{"compound": "SrLaTi2O6", "space_group": "Pmn2_1", "system": "point defect La_{Sr}^{0}, 40 atoms per supercell", "method": "DFT (r2SCAN)", "density of electronic states g(E) within roughly 0.4 eV on either side of the Fermi level [states/eV per atom]": 0.334}
{"compound": "Ba3Sr", "space_group": "P-6m2", "system": "Cs substituting for Ba (next to 12 Ba), 1 in 27", "method": "r2SCAN+SOC", "density of electronic states g(E) within roughly 0.4 eV on either side of the Fermi level [states/eV per atom]": 1.683}
{"compound": "Zr2Pt3Se10", "space_group": "P-3m1", "method": "vdW-DF2", "density of electronic states g(E) within roughly 0.4 eV on either side of the Fermi level [states/eV per atom]": 0.164}
{"compound": "Ta2WMoSe8", "space_group": "P1", "system": "point defect S_{Se} (site 7 of 8), substituted fraction x = 1/16", "method": "HSE12", "remark": "doubtful: the cells may differ in a second way, such as a distortion that only some of them made, so their differences needn't come from the stated change", "density of electronic states g(E) within roughly 0.4 eV on either side of the Fermi level [states/eV per atom]": 0.148}
{"compound": "Y4BiAs2Se", "space_group": "P2/m", "system": "point defect V_{Y}^{0} (next to 3 As, 2 Bi and 1 Se), 32 atoms per supercell", "method": "DFT-PBEsol", "density of electronic states g(E) within roughly 0.4 eV on either side of the Fermi level [states/eV per atom]": 0.236}
{"compound": "Ca2InGa3Al4", "space_group": "P-4m2", "method": "DFT-PBEsol", "density of electronic states g(E) within roughly 0.4 eV on either side of the Fermi level [states/eV per atom]": 0.301}
{"compound": "TiAlN", "space_group": "I-4m2", "system": "point defect Cr_{Ti}, substituted fraction x = 1/10", "method": "hybrid DFT (HSE06)", "density of electronic states g(E) within roughly 0.4 eV on either side of the Fermi level [states/eV per atom]": 0.268, "spin polarization around the Fermi energy [%]": 6.83, "cell spin magnetic moment [Bohr magnetons]": 0.725, "largest atomic spin magnetic moment [Bohr magnetons]": 2.804}
{"compound": "Co2AlSi2", "space_group": "P-3m1", "method": "MS-PBEl", "density of electronic states g(E) within roughly 0.4 eV on either side of the Fermi level [states/eV per atom]": 0.324}
{"compound": "HfTi5C3N3", "space_group": "P4mm", "system": "point defect C_{N}^{0} (site 3 of 3), 48 atoms per supercell", "method": "r2SCAN+SOC", "density of electronic states g(E) within roughly 0.4 eV on either side of the Fermi level [states/eV per atom]": 0.290}
{"compound": "Co3Ni3Si4", "space_group": "Pmm2", "system": "point defect Pd_{Ni} (next to 2 Co, 3 Ni and 6 Si), substituted fraction x = 1/12", "method": "HSE12s", "density of electronic states g(E) within roughly 0.4 eV on either side of the Fermi level [states/eV per atom]": 0.222, "spin polarization around the Fermi energy [%]": 0.19, "cell spin magnetic moment [Bohr magnetons]": 21.39, "largest atomic spin magnetic moment [Bohr magnetons]": 2.126}
{"compound": "TaNbMoRh", "space_group": "F-43m", "method": "OFR2", "density of electronic states g(E) within roughly 0.4 eV on either side of the Fermi level [states/eV per atom]": 0.904}
{"compound": "CaScAu4Al2", "space_group": "R-3m", "method": "r2SCAN+D3(BJ)", "density of electronic states g(E) within roughly 0.4 eV on either side of the Fermi level [states/eV per atom]": 0.370}